1. Hf₃Si [#223], Sc at the Hf position, sublattice concentration 1/24: GGA-PBEsol electronic density of states near the Fermi level (within about 0.4 eV) 1.064 states/eV per atom
2. Cr4SnSe8 [F-43m]: TM electronic density of states near the Fermi level (within about 0.4 eV) 0.295 states/eV per atom, spin polarization ratio near the Fermi energy 74.52 %, maximum atom-resolved spin moment 2.933 μB